Compound; Theory; Remark; E_segr vs the same defect in bulk NiSi (<0 = bound) [eV]
diffusion of the pair of substitutional P and a vacancy on Ni sites along the (110) twin boundary in MnP-type NiSi; RPBE; "not checked against measurements; the defect's lowest form includes an antisite, and might come apart"; -0.77